First-principles data

Calculations on the reaction Zr* + F* + CH4(g) → Zr(CH3)* + HF(g) at a top Zr atom (originally bonded to 6 F; already out on the surface, 6.4 Å from its lattice site) on fluorine-terminated m-ZrO2(-111) with a F surface density of 18.0 nm⁻² (surface: rebuilt, cell area: 1.33 nm²) with ωB97M-V//r²SCAN+rVV10 (remark: not checked against measurements; includes a rearrangement of the surface; the surface has many rebuilt forms, and lower ones may exist; the surface is metastable, as it has a lower form) yield a reaction energy of the ligand's uptake of 2.34 eV.